Task: estimate the DFT-r2SCAN result for intermetallic Ta2W2Re3Ni2 in I4/mmm, #139.
Answer: incompressibility 304 GPa

Q: What does DFT-r2SCAN give for LiB2C2 in Pbcn, #60?
A: The total magnetic moment per atom is 0.0 μB/atom.

Task: estimate the r2SCAN+rVV10 result for cesium chromium bromide (CsCrBr3) in P6_3/mmc, #194.
Answer: total magnetic moment per atom 0.0 μB/atom

Task: estimate the r2SCAN+U result for MnCr2O6 in P-31m.
Answer: density 5.06 g/cm3 and density of states at the Fermi energy 0.314 per eV per atom